* free film of layered hexagonal (P63/mmc) AlN, bare, from bulk and surface energies alone: one-shot HSE06 on r2SCAN+rVV10 orbitals and geometries (remark: the same calculation in r2SCAN+rVV10 missed its lab check; rough under about 2 nm) thickness below which it is more stable than the wurtzite (P63mc) phase (at that phase's density) 1.7 nm